Computed values

r²SCAN shifted to the HSE06 gap+SOC gives PbPtO2 (space group Imma) a refractive index along the a axis at 589 nm of 3.04, a refractive index for 589 nm light polarised parallel to the b-axis of 3.53 and a real part of the refractive index for E ∥ c at 589 nm of 3.64.
r²SCAN shifted to the HSE06 gap gives Gd4Zr3O12 (space group P-1) a 589 nm refractive index for polarization 41° off the c-axis of 2.03, an index of refraction at 41° to the a-axis for a wavelength of 589 nm of 2.06 and a n(589 nm) at 36° from the b axis of 2.07.
r²SCAN shifted to the HSE06 gap predicts that CaGa2As2 (space group P2/m, no. 10) has a refractive index along the a axis at 589 nm of 4.07, a refractive index for 589 nm light polarised parallel to the b-axis of 4.10 and a n(589 nm, E ⊥ ab) of 4.16.
r²SCAN+U shifted to the HSE06 gap gives Fe5O(PO4)3 (space group P2_1/m, no. 11) a 589 nm refractive index for polarization 12° off the c-axis of 1.80, a n(589 nm) at 11° from the b axis of 1.83 and an index of refraction at 3° to the a-axis for a wavelength of 589 nm of 1.91.
r²SCAN+U shifted to the HSE06 gap gives WP2O7 (space group P21) a 589 nm refractive index for polarization 30° off the c-axis of 1.79, a refractive index for 589 nm light polarised parallel to the b-axis of 1.97 and an index of refraction at 14° to the a-axis for a wavelength of 589 nm of 2.08.
r²SCAN shifted to the HSE06 gap gives Sr3Ca2Si2N6 (space group C2/c, no. 15) a n(589 nm, E ⊥ ab) of 2.20, a refractive index for 589 nm light polarised parallel to the b-axis of 2.26 and a refractive index along the a axis at 589 nm of 2.26.
r²SCAN+rVV10 shifted to the HSE06 gap predicts that C24H16Au2N8Pt (space group P-1, no. 2) has an index of refraction at 6° to the a-axis for a wavelength of 589 nm of 1.78, a 589 nm refractive index for polarization 14° off the c-axis of 2.14 and a RI (λ = 589 nm, close to the ac-plane normal) of 2.35.
r²SCAN shifted to the HSE06 gap+SOC predicts that SbTeCl (space group P3m1, no. 156) has a n_⊥c (λ = 589 nm) of 4.39 and a real part of the refractive index for E ∥ c at 589 nm of 3.43.
r²SCAN+rVV10 shifted to the HSE06 gap predicts that Cs2LaNpSe4 (space group P-3m1) has a n_⊥c (λ = 589 nm) of 2.69 and a real part of the refractive index for E ∥ c at 589 nm of 2.29.
r²SCAN shifted to the HSE06 gap gives Lu2S3 (space group R-3c) a n_⊥c (λ = 589 nm) of 2.50 and a real part of the refractive index for E ∥ c at 589 nm of 2.48.
r²SCAN shifted to the HSE06 gap+SOC predicts that PbInBr2F (space group Pmmn, no. 59) has a refractive index along the a axis at 589 nm of 2.54, a refractive index for 589 nm light polarised parallel to the b-axis of 2.58 and a real part of the refractive index for E ∥ c at 589 nm of 2.36.
r²SCAN+rVV10 shifted to the HSE06 gap gives C4H7ON (space group P-1, no. 2) a 589 nm refractive index for polarization 22° off the c-axis of 1.54, an index of refraction at 38° to the a-axis for a wavelength of 589 nm of 1.64 and a RI (λ = 589 nm, close to the ac-plane normal) of 1.74.
r²SCAN+rVV10 shifted to the HSE06 gap predicts that TlBi3O4Cl2 (space group Amm2) has a refractive index along the a axis at 589 nm of 2.44, a refractive index for 589 nm light polarised parallel to the b-axis of 2.44 and a real part of the refractive index for E ∥ c at 589 nm of 2.37.
r²SCAN shifted to the HSE06 gap gives CaC4O4 (space group I4_1/amd, no. 141) a n_⊥c (λ = 589 nm) of 1.61 and a real part of the refractive index for E ∥ c at 589 nm of 2.03.
r²SCAN+U shifted to the HSE06 gap gives RaCoO2Br (space group Cmcm, no. 63) a refractive index along the a axis at 589 nm of 1.93, a refractive index for 589 nm light polarised parallel to the b-axis of 1.73 and a real part of the refractive index for E ∥ c at 589 nm of 2.01.
r²SCAN+U shifted to the HSE06 gap gives RaMnF6 (space group R-3m) a n_⊥c (λ = 589 nm) of 1.65 and a real part of the refractive index for E ∥ c at 589 nm of 1.67.
r²SCAN shifted to the HSE06 gap predicts that Bi6TcO12 (space group P-1, no. 2) has an index of refraction at 32° to the a-axis for a wavelength of 589 nm of 2.60, a 589 nm refractive index for polarization 50° off the c-axis of 2.96 and a 589 nm refractive index for polarization 41° off the c-axis of 3.01.
r²SCAN+rVV10 shifted to the HSE06 gap predicts that UTe2Br2 (space group C2/m, no. 12) has a 589 nm refractive index for polarization 56° off the c-axis of 2.61, a refractive index for 589 nm light polarised parallel to the b-axis of 2.64 and an index of refraction at 33° to the a-axis for a wavelength of 589 nm of 4.02.
r²SCAN shifted to the HSE06 gap gives CuZn(SO4)2 (space group P2_1/c, no. 14) a refractive index n at 589 nm for polarisation normal to (100) of 1.68, a refractive index for 589 nm light polarised parallel to the b-axis of 1.74 and a real part of the refractive index for E ∥ c at 589 nm of 1.78.
r²SCAN+U shifted to the HSE06 gap gives Mg2Ni(SeO3)2Cl2 (space group C2/m, no. 12) a refractive index for 589 nm light polarised parallel to the b-axis of 1.82, a refractive index at 589 nm nearly normal to the ab plane of 1.82 and an index of refraction at 5° to the a-axis for a wavelength of 589 nm of 1.92.
r²SCAN+rVV10 shifted to the HSE06 gap gives CeTe2Br2 (space group C2/m) a 589 nm refractive index for polarization 56° off the c-axis of 1.05, a refractive index for 589 nm light polarised parallel to the b-axis of 2.49 and an index of refraction at 31° to the a-axis for a wavelength of 589 nm of 3.35.
r²SCAN+U shifted to the HSE06 gap predicts that SrCeInBr6 (space group P-31c) has a n_⊥c (λ = 589 nm) of 1.80 and a real part of the refractive index for E ∥ c at 589 nm of 1.77.
r²SCAN+rVV10 shifted to the HSE06 gap gives Pb3CrO6 (space group Cmc21) a refractive index along the a axis at 589 nm of 2.56, a refractive index for 589 nm light polarised parallel to the b-axis of 2.61 and a real part of the refractive index for E ∥ c at 589 nm of 2.84.
r²SCAN+rVV10 shifted to the HSE06 gap gives HfNF (space group Pmmn) a refractive index along the a axis at 589 nm of 2.34, a refractive index for 589 nm light polarised parallel to the b-axis of 2.56 and a real part of the refractive index for E ∥ c at 589 nm of 2.01.